First-principles data

the reaction CF3C(O)2CHC(CF3)O* → CHC(CF3)O* + CF3C(O)O* on Rh(111) was studied in r²SCAN+rVV10//rev-vdW-DF2 (remark: the same calculation in rev-vdW-DF2 missed its lab check; the slab's lower magnetic state isn't used), where its activation barrier from the adsorbed reactant equals 0.49 eV. the reaction Mo(CH2CHCH2)Cp(CO)* → Mo(CH2CHCH2)(Cp)* + CO* on Mo(110) was studied in optB88-vdW//rev-vdW-DF2 (remark: the same calculation in rev-vdW-DF2 missed its lab check), where its activation barrier from the adsorbed reactant equals 0.81 eV.